Relaxed structures from a DFT study of interstitial Cu at the P core of the 30° Shockley partial in InP (F-43m)

They can include metastable forms and reference structures, such as a clean host or a free molecule. Learned potentials proposed many of the starting structures, and made any amorphous part.

The defect in the dipole's cell (CuIn288P288, charge +1), relaxed in r2SCAN:
577
Lattice="22.3452 -20.4671 0.9988 21.172 20.4671 -0.9253 0 0 16.707" pbc="T T T"
P 13.009 9.788 -0.405
In 27.552 7.216 -0.255
P 27.516 9.772 -0.256
In 15.442 10.63 -0.274
In 29.91 10.64 -0.34
P 17.9 6.386 -0.227
P 25.146 6.372 -0.195
In 20.32 7.225 -0.192
P 20.289 9.78 -0.206
In 22.702 10.626 -0.202
P 15.471 13.19 -0.248
P 22.703 13.183 -0.162
In 17.897 14.04 -0.17
In 25.109 14.032 -0.197
In 25.222 3.817 -0.135
P 17.969 16.598 -0.076
P 25.134 16.589 -0.113
In 20.392 17.466 -0.055
In 15.864 0.44 0.034
In 22.943 0.414 0.023
P 13.527 -0.483 0.14
In 28.004 -2.975 0.235
In 13.552 -3.039 0.294
P 30.525 -7.229 0.393
P 32.978 -3.744 0.369
In 11.179 -6.572 0.486
In 32.957 -6.322 0.485
P 11.231 -4.056 0.496
P 8.74 -7.285 0.621
In 6.35 -3.008 0.74
In 35.421 -2.93 0.85
P 6.398 -0.44 0.876
In 4.064 0.47 0.993
P 42.968 -0.44 1.101
In 40.57 0.416 1.168
P 4.412 3.016 1.244
P 35.622 -0.399 1.281
In 6.874 3.818 1.31
P 6.942 6.377 1.444
In 35.926 3.882 1.52
P 9.982 -0.642 1.633
P 35.968 6.433 1.56
In 9.383 7.201 1.623
P 11.899 2.918 1.719
P 33.522 3.124 1.69
In 31.147 7.284 1.703
P 31.132 9.83 1.732
In 11.803 10.674 1.663
In 14.311 3.824 1.845
P 14.251 6.381 1.764
P 28.764 6.384 1.828
P 16.658 9.784 1.824
In 26.315 10.623 1.84
In 28.829 3.824 1.888
P 21.529 6.375 1.904
In 16.677 7.227 1.852
In 23.941 7.221 1.893
P 23.907 9.777 1.883
In 19.08 10.631 1.881
P 19.096 13.189 1.921
P 26.309 13.18 1.876
In 21.511 14.042 1.936
P 31.266 -0.454 1.979
P 19.187 2.973 1.953
P 26.43 2.968 1.957
In 21.601 3.82 1.968
P 21.571 16.602 2.03
In 23.982 17.466 2.001
P 24.178 -0.441 2.109
In 12.251 0.406 2.144
In 19.35 0.425 2.134
In 26.579 0.416 2.071
P 16.95 -0.429 2.185
P 19.527 -17.49 2.3
In 21.931 -16.636 2.257
P 21.985 -14.074 2.341
P 24.471 -10.668 2.334
In 21.986 -6.382 2.345
P 21.931 -3.833 2.263
In 17.103 -2.981 2.3
In 24.345 -2.988 2.271
In 33.512 0.659 2.334
In 24.391 -13.259 2.401
In 17.195 -13.197 2.401
P 17.197 -10.642 2.429
In 19.596 -9.789 2.383
P 19.582 -7.237 2.359
P 26.863 -7.227 2.386
In 14.752 -6.407 2.45
P 14.711 -3.85 2.41
P 29.238 -3.833 2.357
In 31.661 -2.947 2.395
In 26.904 -9.765 2.472
In 29.293 -6.383 2.467
In 9.967 -3.109 2.479
P 31.726 -10.69 2.564
In 12.375 -9.823 2.569
P 12.359 -7.272 2.611
P 34.167 -7.22 2.601
In 7.536 -6.439 2.718
In 36.605 -6.4 2.828
P 7.563 -3.886 2.777
In 7.834 0.421 2.807
P 36.662 -3.842 2.92
In 39.11 -3.013 3.019
P 2.982 -0.438 3.101
P 39.374 -0.463 3.239
In 0.59 0.426 3.164
In 36.982 0.369 3.35
P 8.144 2.922 3.383
P 37.099 2.954 3.572
In 10.603 3.72 3.748
P 10.595 6.306 3.733
In 34.773 7.265 3.666
In 32.381 3.984 3.806
P 32.345 6.512 3.796
In 13.013 7.212 3.836
P 13.009 9.785 3.771
In 29.928 10.654 3.832
In 27.559 7.234 3.917
P 27.527 9.79 3.919
In 15.438 10.636 3.902
P 15.46 13.198 3.929
P 15.531 2.968 3.97
P 30.038 2.966 3.964
In 17.959 3.815 4.027
In 25.221 3.822 4.038
P 17.893 6.372 3.952
P 25.154 6.377 3.979
In 20.313 7.22 3.987
P 20.291 9.778 3.97
In 22.705 10.63 3.975
P 22.719 13.191 4.013
In 17.886 14.038 4.011
In 25.128 14.047 3.979
In 30.126 0.388 4.107
P 22.818 2.969 4.064
P 17.948 16.596 4.114
P 25.195 16.611 4.061
In 20.368 17.458 4.127
P 27.735 -0.451 4.198
P 20.585 -0.439 4.208
In 15.665 0.423 4.237
In 22.979 0.419 4.189
P 23.134 -17.479 4.341
In 20.721 -2.988 4.348
In 18.315 -16.636 4.399
In 25.553 -16.629 4.351
In 20.786 -13.217 4.443
P 23.217 -7.246 4.427
P 18.321 -3.842 4.381
P 25.568 -3.842 4.379
In 27.989 -2.989 4.422
P 13.226 -0.439 4.37
P 18.384 -14.071 4.476
P 25.643 -14.068 4.458
In 28.064 -13.215 4.513
P 20.817 -10.656 4.456
P 28.11 -10.655 4.536
In 15.999 -9.801 4.531
In 23.222 -9.797 4.47
P 15.977 -7.25 4.521
In 18.376 -6.394 4.453
In 25.633 -6.391 4.471
P 32.995 -3.729 4.543
In 13.479 -2.99 4.477
P 13.603 -10.659 4.624
In 30.539 -9.789 4.639
P 30.541 -7.22 4.571
In 11.117 -6.364 4.673
In 32.964 -6.309 4.661
P 11.062 -3.771 4.69
P 8.735 -7.259 4.797
In 6.438 -3.005 4.909
In 35.464 -2.971 5.021
P 6.745 -0.444 4.999
In 4.301 0.418 5.138
In 33.598 0.651 5.132
P 42.886 -0.447 5.293
In 40.495 0.422 5.372
P 4.454 2.975 5.416
P 35.844 -0.474 5.484
In 6.892 3.809 5.466
P 6.943 6.374 5.59
In 35.953 3.891 5.679
P 35.978 6.44 5.742
In 9.376 7.205 5.789
In 11.807 10.676 5.841
P 11.847 2.884 5.926
P 33.567 3.102 5.863
P 14.237 6.358 5.946
In 31.14 7.295 5.902
P 31.13 9.839 5.914
In 14.281 3.793 6.033
In 28.817 3.83 6.03
P 28.759 6.389 6
In 16.665 7.215 6.027
P 16.653 9.775 5.997
In 26.313 10.617 6.016
P 19.195 2.972 6.127
P 26.42 2.969 6.131
In 21.607 3.82 6.144
P 21.531 6.374 6.079
In 23.942 7.219 6.067
P 23.905 9.774 6.06
In 19.077 10.624 6.055
P 19.099 13.182 6.092
P 26.301 13.173 6.059
In 21.513 14.039 6.107
P 31.474 -0.382 6.181
P 21.578 16.599 6.194
In 23.987 17.471 6.158
P 16.972 -0.439 6.282
P 24.151 -0.446 6.302
In 19.366 0.423 6.269
In 26.541 0.416 6.272
In 21.921 -16.625 6.434
P 21.931 -3.845 6.447
P 19.514 -17.485 6.477
P 22.001 -14.064 6.517
In 24.411 -13.207 6.533
P 24.457 -10.649 6.545
P 19.586 -7.24 6.542
In 21.996 -6.398 6.521
P 14.713 -3.86 6.536
P 29.265 -3.814 6.53
In 17.104 -2.99 6.456
In 24.341 -2.992 6.453
In 17.204 -13.193 6.579
P 17.209 -10.639 6.611
In 19.614 -9.794 6.559
In 26.876 -9.791 6.606
P 26.874 -7.235 6.563
In 14.759 -6.415 6.608
In 29.3 -6.373 6.639
In 31.689 -2.904 6.571
In 12.108 0.398 6.564
P 31.74 -10.688 6.74
In 12.376 -9.828 6.705
P 12.363 -7.279 6.7
P 34.167 -7.219 6.777
In 7.53 -6.456 6.907
In 9.931 -3.107 6.919
In 36.603 -6.403 7.019
P 7.532 -3.908 6.999
P 36.651 -3.847 7.128
In 39.09 -2.997 7.208
P 3.01 -0.432 7.19
In 7.688 0.44 7.232
In 0.614 0.428 7.278
P 39.314 -0.445 7.462
In 36.922 0.449 7.606
P 8.099 2.961 7.582
P 9.938 -0.632 7.744
P 37.101 3.005 7.762
In 34.761 7.278 7.842
In 10.569 3.741 7.943
P 10.583 6.321 7.908
P 13.014 9.788 7.948
In 32.367 3.901 7.954
P 32.354 6.455 7.962
In 13.006 7.217 8.011
In 29.91 10.639 8.014
P 15.56 2.973 8.142
P 30.001 3 8.129
P 17.9 6.386 8.127
In 27.552 7.216 8.098
P 20.287 9.78 8.148
P 27.515 9.772 8.098
In 15.444 10.63 8.079
P 15.472 13.19 8.106
In 30.182 0.453 8.211
P 22.815 2.965 8.244
In 17.974 3.835 8.197
In 25.221 3.817 8.218
P 25.145 6.371 8.158
In 20.32 7.225 8.162
In 22.701 10.625 8.152
P 22.702 13.182 8.192
In 17.897 14.039 8.183
In 25.108 14.031 8.157
P 25.134 16.588 8.241
P 27.788 -0.435 8.343
P 17.969 16.597 8.277
In 20.392 17.463 8.299
P 20.539 -0.438 8.393
In 15.863 0.44 8.387
In 22.942 0.414 8.376
P 23.143 -17.481 8.503
In 25.563 -16.624 8.5
In 20.706 -2.99 8.523
P 13.527 -0.483 8.493
In 18.329 -16.625 8.584
P 25.64 -14.064 8.602
In 20.796 -13.21 8.612
P 20.824 -10.652 8.641
In 23.232 -9.798 8.636
P 23.223 -7.244 8.612
In 18.366 -6.392 8.629
In 25.638 -6.389 8.637
P 18.299 -3.837 8.56
P 25.582 -3.837 8.552
In 13.552 -3.039 8.648
In 28.002 -2.976 8.588
P 18.393 -14.063 8.655
In 28.067 -13.225 8.669
P 28.102 -10.66 8.69
In 15.99 -9.797 8.706
P 15.96 -7.241 8.701
P 30.537 -7.228 8.745
P 32.981 -3.741 8.722
P 13.58 -10.632 8.801
In 30.529 -9.798 8.805
In 11.178 -6.572 8.84
In 32.959 -6.318 8.838
P 11.231 -4.056 8.85
P 8.739 -7.286 8.976
In 6.351 -3.013 9.093
In 35.423 -2.928 9.203
P 6.4 -0.447 9.228
In 4.066 0.46 9.348
P 42.967 -0.444 9.454
In 40.571 0.418 9.521
P 35.623 -0.397 9.634
P 4.416 2.997 9.597
In 6.868 3.827 9.659
P 6.931 6.386 9.774
In 35.927 3.882 9.873
P 35.969 6.434 9.913
P 9.982 -0.642 9.986
P 33.523 3.124 10.043
In 9.371 7.205 9.971
In 11.807 10.674 10.017
P 11.899 2.918 10.071
P 14.252 6.381 10.117
In 31.147 7.284 10.057
P 31.133 9.83 10.085
In 14.31 3.824 10.198
In 28.829 3.824 10.242
P 28.764 6.384 10.181
In 16.677 7.227 10.205
In 23.94 7.221 10.247
P 16.657 9.784 10.18
P 23.907 9.777 10.237
In 19.079 10.63 10.236
In 26.315 10.623 10.193
P 26.308 13.18 10.23
P 31.266 -0.455 10.332
P 19.188 2.972 10.306
P 26.43 2.968 10.311
In 21.601 3.82 10.322
P 21.529 6.374 10.257
P 19.096 13.189 10.275
In 21.511 14.041 10.29
In 26.579 0.416 10.424
P 21.57 16.601 10.384
In 23.981 17.464 10.355
P 16.95 -0.43 10.538
P 24.178 -0.441 10.462
In 12.251 0.406 10.497
In 19.35 0.424 10.485
In 21.935 -16.629 10.602
P 21.934 -3.843 10.617
In 24.345 -2.989 10.621
P 19.531 -17.488 10.652
P 22.007 -14.068 10.689
In 24.418 -13.218 10.687
P 24.456 -10.659 10.728
In 19.613 -9.795 10.73
P 19.588 -7.241 10.713
P 26.863 -7.246 10.736
In 21.997 -6.396 10.692
P 29.238 -3.837 10.709
In 17.104 -2.983 10.652
In 31.659 -2.949 10.747
In 33.511 0.659 10.686
In 17.197 -13.197 10.751
P 17.208 -10.643 10.783
In 26.873 -9.801 10.759
In 14.753 -6.407 10.801
In 29.287 -6.39 10.811
P 14.712 -3.851 10.762
In 9.967 -3.108 10.832
P 31.738 -10.687 10.913
In 12.376 -9.823 10.92
P 12.36 -7.273 10.964
P 34.169 -7.219 10.953
In 7.535 -6.439 11.072
P 7.564 -3.886 11.132
In 36.606 -6.4 11.181
In 7.833 0.422 11.156
P 36.663 -3.842 11.273
In 39.11 -3.013 11.372
P 2.98 -0.44 11.457
In 0.589 0.426 11.514
P 39.374 -0.463 11.591
In 36.982 0.369 11.703
P 8.145 2.925 11.729
P 37.099 2.954 11.925
In 34.773 7.264 12.019
In 10.603 3.721 12.1
P 10.596 6.306 12.079
P 32.346 6.512 12.149
P 13.007 9.785 12.129
In 32.381 3.984 12.159
In 13.013 7.212 12.187
In 29.928 10.655 12.186
P 15.531 2.968 12.323
P 30.038 2.966 12.317
P 17.893 6.372 12.305
P 25.154 6.377 12.332
In 20.313 7.22 12.341
In 27.559 7.234 12.271
P 20.29 9.778 12.324
P 27.527 9.79 12.272
In 15.436 10.636 12.258
In 22.705 10.63 12.329
P 15.459 13.198 12.284
In 25.128 14.048 12.333
P 22.818 2.969 12.417
In 17.96 3.815 12.38
In 25.221 3.822 12.391
P 22.719 13.191 12.368
In 17.886 14.039 12.365
P 25.195 16.612 12.415
In 22.979 0.419 12.541
In 30.126 0.388 12.46
P 17.948 16.597 12.467
In 20.368 17.46 12.481
P 27.735 -0.451 12.551
P 20.585 -0.439 12.559
In 15.665 0.423 12.589
P 23.133 -17.48 12.689
In 18.315 -16.636 12.748
In 25.552 -16.629 12.685
P 18.321 -3.842 12.733
P 25.568 -3.841 12.73
In 20.721 -2.988 12.696
P 13.226 -0.439 12.722
P 18.385 -14.071 12.827
P 25.642 -14.067 12.772
In 20.786 -13.217 12.774
In 28.064 -13.216 12.849
P 20.817 -10.657 12.824
P 28.111 -10.656 12.848
In 23.221 -9.797 12.795
P 23.216 -7.246 12.797
In 18.376 -6.394 12.801
In 25.631 -6.39 12.804
In 13.479 -2.99 12.829
In 27.99 -2.99 12.771
In 15.999 -9.801 12.878
P 15.977 -7.25 12.873
P 30.54 -7.221 12.919
P 32.995 -3.729 12.896
P 13.603 -10.659 12.976
In 30.538 -9.789 12.976
In 11.117 -6.364 13.026
In 32.964 -6.31 13.011
P 11.062 -3.771 13.043
P 8.735 -7.258 13.152
In 6.437 -3.001 13.262
In 35.463 -2.971 13.374
P 6.742 -0.438 13.352
In 4.297 0.425 13.492
In 33.598 0.651 13.484
P 42.886 -0.444 13.646
In 40.493 0.419 13.725
P 35.844 -0.474 13.837
P 4.453 2.99 13.763
In 6.899 3.801 13.815
P 6.954 6.368 13.921
In 35.953 3.89 14.031
P 35.977 6.439 14.095
In 9.388 7.201 14.138
P 33.567 3.101 14.216
In 11.8 10.675 14.196
P 11.848 2.884 14.279
P 14.237 6.358 14.299
In 31.14 7.295 14.255
P 31.129 9.838 14.267
In 14.282 3.793 14.386
In 28.817 3.83 14.384
P 21.531 6.374 14.432
P 28.759 6.389 14.354
In 16.666 7.215 14.38
In 23.943 7.219 14.42
P 16.653 9.775 14.351
P 23.906 9.775 14.413
In 19.076 10.624 14.41
In 26.314 10.618 14.37
P 19.099 13.183 14.446
P 26.302 13.173 14.413
P 31.474 -0.382 14.535
P 19.195 2.973 14.48
P 26.42 2.969 14.484
In 21.607 3.82 14.497
In 21.513 14.041 14.461
P 21.578 16.601 14.547
In 23.987 17.473 14.512
P 16.972 -0.439 14.635
In 19.366 0.424 14.621
In 26.542 0.417 14.625
P 24.151 -0.445 14.655
P 19.509 -17.488 14.83
In 21.915 -16.635 14.777
In 24.382 -13.25 14.822
P 21.927 -3.835 14.801
In 17.103 -2.99 14.808
In 24.34 -2.991 14.804
P 21.978 -14.072 14.867
In 17.203 -13.193 14.928
P 24.467 -10.663 14.938
In 19.597 -9.789 14.906
In 26.904 -9.749 14.887
P 19.58 -7.237 14.897
P 26.871 -7.211 14.913
In 21.985 -6.384 14.869
P 14.713 -3.86 14.889
P 29.265 -3.81 14.883
In 31.69 -2.903 14.923
In 12.109 0.398 14.917
P 17.199 -10.639 14.965
In 14.758 -6.414 14.959
In 29.306 -6.367 14.984
P 31.724 -10.691 15.09
In 12.375 -9.828 15.057
P 12.362 -7.28 15.053
P 34.163 -7.22 15.13
In 7.529 -6.453 15.26
In 9.931 -3.107 15.272
In 36.601 -6.404 15.372
P 7.531 -3.904 15.353
P 36.649 -3.848 15.482
P 3.011 -0.427 15.544
In 39.089 -2.999 15.562
In 0.615 0.431 15.631
In 7.689 0.44 15.586
P 39.313 -0.446 15.816
P 8.101 2.962 15.935
In 36.921 0.448 15.959
P 9.939 -0.632 16.097
P 37.099 3.004 16.116
In 34.76 7.277 16.195
In 10.573 3.739 16.298
In 32.367 3.901 16.307
P 10.585 6.32 16.262
P 32.354 6.455 16.315
In 13.009 7.216 16.365
P 15.56 2.973 16.496
P 30.001 3 16.482
In 30.182 0.454 16.564
P 22.815 2.966 16.598
In 17.974 3.834 16.551
P 20.538 -0.433 16.746
P 27.788 -0.434 16.697
In 25.561 -16.628 16.849
P 23.138 -17.469 16.856
In 18.327 -16.626 16.938
P 18.297 -3.833 16.913
P 25.581 -3.833 16.906
In 20.702 -2.982 16.877
P 18.388 -14.064 17.009
P 25.64 -14.009 16.962
In 28.134 -13.272 17.025
In 20.788 -13.214 16.966
Cu 25.662 -11.481 16.981
P 20.794 -10.656 16.995
P 28.047 -10.678 17.038
In 23.166 -9.754 16.988
P 23.216 -7.217 16.966
In 18.359 -6.388 16.982
In 25.637 -6.383 16.993
In 15.981 -9.796 17.06
P 15.955 -7.24 17.055
P 13.575 -10.632 17.155
In 30.537 -9.795 17.161
